We ran r2SCAN+rVV10 with HSE06 band edges on the Cu2HgSiTe4(001) (I-42m)/BeSe(110) (F-43m) heterointerface and found that its VBO (Cu2HgSiTe4 − BeSe) is 1.95 eV and its CBO (Cu2HgSiTe4 − BeSe) is -0.693 eV.